Computed values

[DFT (r2SCAN)] Ag3GaSe3 [P2_1/c, #14]: E_above_hull = 98 meV per atom, E_coh = 2.99 eV atom⁻¹, density ρ = 6.45 g/cc
[DFT (r2SCAN)] Ba2CeTiO6 [C2/m, #12]: splitting between the lowest and second-lowest conduction bands = 0.15 eV, effective mass (holes) = 2.6 m_0, density-of-states mass m_d* for holes = 15 m_0, effective density of states in the valence band at 300 K = 1.4e+21 per cm³, ΔE(VB1–VB2) = 0.00 eV
[DFT (r2SCAN)] La6Pd5Ag [Immm, #71]: mean imaginary part of the interband dielectric function from 800 to 2500 nm = 11
[r²SCAN+U] La2FeGaO6 [P2_1/c, #14]: average iron spin moment with its induced spin polarisation included = 5 μB
[DFT (r2SCAN)] CaFeRuB2 [I-4m2, #119] (remark: metallic, and in good metals electrons carry most of the heat): K/G = 1.49, longitudinal wave speed c_L = 5.75 km s⁻¹, sound velocity v_T (shear mode) = 3.43 km s⁻¹, Debye sound velocity v_D = 3.79 km s⁻¹, Θ_D = 465 K, glass limit of κ_lat = 1.2 W/mK
[DFT (r2SCAN)] Sr2Sb2O5 [Pnma, #62]: formation energy per atom = -2.31 eV atom⁻¹
[DFT (r2SCAN)] Chevrel-phase BiMo6Se8: V/N = 21.1 Å³ per atom
[r²SCAN+U] BaCeInBr6 [P-31c]: average Bader volume of Ba = 29.2 Å3, average Bader volume of Ce = 21.1 Å3, average Bader volume of In = 34.0 Å3, average Bader volume of Br = 45.3 Å3
[DFT (r2SCAN)] Sc5Ru6Si [Immm, #71]: reflectance at 450 nm = 44 %, reflectance at 550 nm = 40 %, reflectance at 633 nm = 37 %, reflectance at 650 nm = 37 %
[r²SCAN+U+rVV10] C4H14N2O10Te2V2 [P-1]: d_NN(N–H) = 1.03 angstrom, d_NN(H–C) = 1.09 angstrom, d_NN(V–O) = 1.63 angstrom, d_NN(O–Te) = 1.90 angstrom
[DFT (r2SCAN)] MnFe3Si8 [P4/mmm, #123]: bare Drude plasma energy = 2.15 eV, minimum Drude plasma frequency over polarization directions = 1.76 eV, total solar absorptance of an opaque surface = 58 %, visible light transmittance of a 10 nm film = 26 %, energy width ΔE of the hyperbolic window = 0.00 eV, mean imaginary part of the interband dielectric function from 800 to 2500 nm = 14
[DFT (r2SCAN)] YAu4Zn6 [P-6m2]: bare Drude plasma energy = 5.69 eV, minimum Drude plasma frequency over polarization directions = 4.86 eV, lowest volume plasmon energy E_p = 12.07 eV, plasmonic quality factor −ε_1/ε_2 at 633 nm = 0.91, total solar absorptance of an opaque surface = 25 %, visible light transmittance of a 10 nm film = 24 %
[DFT (r2SCAN)] PaSbH2 [R-3m, #166]: d_NN(Pa–H) = 2.25 angstrom, d_NN(Sb–H) = 2.76 angstrom
[DFT (r2SCAN)] SrPbU2O8 [R-3m, #166]: V/N = 13.9 Å³ per atom
[DFT (r2SCAN)] BaSc2Si3O10 [P2_1/m, #11]: rate of change of the band gap with pressure = 34.3 meV/GPa, computed band-gap deformation potential dE_g/d ln V = -3.95 eV, computed logarithmic volume derivative of the minimum direct bandgap = -4.66 eV, bulk modulus of elasticity = 115 GPa
[DFT (r2SCAN)] ScRh3 [P6_3/mmc, #194]: real part of the dielectric function at 633 nm = -4.2, imaginary permittivity ε″ at 633 nm = 28
[DFT (r2SCAN)] SrFe4Sn6 [Fmm2, #42]: slope of ln(magnetic moment) vs. ln(volume) = 0.72, bulk modulus of elasticity = 66.3 GPa
[DFT (r2SCAN)] YSc4Mg15 [P4/mmm, #123]: magnetic moment = 0.00 Bohr magnetons per atom
[DFT (r2SCAN)] Cu6OF11 [P1, #1]: computed band gap E_g = 0.18 eV
[r²SCAN+rVV10] C12H10Cl2N2O6 [P-1, #2]: rate of change of the band gap with pressure = -70.9 meV/GPa, computed band-gap deformation potential dE_g/d ln V = 1.32 eV, computed logarithmic volume derivative of the minimum direct bandgap = 1.31 eV, bulk modulus of elasticity = 18.6 GPa
[DFT (r2SCAN)] LiCdInF6 [P4_2nm, #102]: formation energy per atom = -2.77 eV atom⁻¹
[DFT (r2SCAN)] CaYSbO [P4/nmm, #129]: bulk elastic modulus = 73 GPa
[r²SCAN+rVV10] KS2F9 [P-1, #2]: potassium 3p occupation number per atom = 6.0, potassium 3p band centre (filled states only, valence band top at zero) = -10.84 eV, sulfur 3p occupation number per atom = 1.8, sulfur 3p band centre (filled states only, valence band top at zero) = -6.57 eV, fluorine 2p occupation number per atom = 5.3, fluorine 2p band centre (filled states only, valence band top at zero) = -4.18 eV
[DFT (r2SCAN)] Ca8NiAu2 [C2/m, #12]: real part of the dielectric function at 633 nm = -8.7, imaginary permittivity ε″ at 633 nm = 9.1